Calculated properties

Q: What does r2SCAN+rVV10 give for TiTa6W5 [Immm]?
A: The shear modulus of elasticity is 88 GPa and the elastic modulus is 236 GPa.

Task: estimate the r2SCAN+rVV10 result for Sc2MgO [P63/mmc].
Answer: shear modulus of elasticity 47 GPa and elastic modulus 118 GPa

Task: estimate the r2SCAN result for LiBaSb [Pnma].
Answer: shear modulus of elasticity 20 GPa and elastic modulus 50 GPa

Task: estimate the r2SCAN result for CaHfSi2O7 [C2].
Answer: shear modulus of elasticity 69 GPa and elastic modulus 180 GPa

Task: estimate the r2SCAN+rVV10 result for GdSbI6 [R3].
Answer: shear modulus of elasticity 7 GPa and elastic modulus 18 GPa

Task: estimate the r2SCAN+rVV10 result for G-phase Hf6Co7Al16.
Answer: shear modulus of elasticity 102 GPa and elastic modulus 249 GPa

Task: estimate the r2SCAN+U result for Ruddlesden-Popper Ca4Mn3O10.
Answer: shear modulus of elasticity 94 GPa and elastic modulus 239 GPa

Task: estimate the r2SCAN result for Pd3Ge4 [R-3m].
Answer: shear modulus of elasticity 30 GPa and elastic modulus 84 GPa

Q: What does r2SCAN give for LuNi [Pnma]?
A: The shear modulus of elasticity is 31 GPa and the elastic modulus is 85 GPa.

Task: estimate the r2SCAN result for La12Y11ScO24(O2)12 [Cm].
Answer: shear modulus of elasticity 57 GPa and elastic modulus 150 GPa

Q: What does r2SCAN give for CuCd2AlS4 [I-4]?
A: The shear modulus of elasticity is 25 GPa and the elastic modulus is 67 GPa.

Task: estimate the PBEsol result for Sr2NiScPO3 [P4/nmm].
Answer: shear modulus of elasticity 54 GPa and elastic modulus 138 GPa

Task: estimate the r2SCAN+rVV10 result for Ba2PtCu [R3m].
Answer: shear modulus of elasticity 7 GPa and elastic modulus 19 GPa

Q: What does r2SCAN give for ScRuP [Pnma]?
A: The shear modulus of elasticity is 99 GPa and the elastic modulus is 253 GPa.

Task: estimate the r2SCAN result for Bi2CdO4 [I4_1/amd].
Answer: shear modulus of elasticity 20 GPa and elastic modulus 50 GPa

Q: What does r2SCAN+rVV10 give for thallium metavanadate [Pbcm]?
A: The shear modulus of elasticity is 9 GPa and the elastic modulus is 26 GPa.